Simulation summary

Task: estimate the r2SCAN result for Ga₂AlAs₃ [Cmc2₁] (Cmc21 order with 56% unlike pairs).
Answer: mean atomic volume 22.8 A^3/atom

Q: What does HSE06 give for GaAlSe₂ [I4/mcm]?
A: The mean atomic volume is 23.7 A^3/atom.

Q: What does r²SCAN+D3(BJ) give for NbW₃S₃Se₅ [P3m1] (-1% biaxial strain in the (0001) plane)?
A: The mean atomic volume is 19.5 A^3/atom.

Q: What does PBEsol give for Ca₂BiInS₅ [Cmc2₁] (at 6 GPa)?
A: The mean atomic volume is 20.7 A^3/atom.